Within DFT-PBEsol, TaNb2P3 (I4/mmm) (P = 12 GPa) is found to have a volume of 15.0 Å³/atom.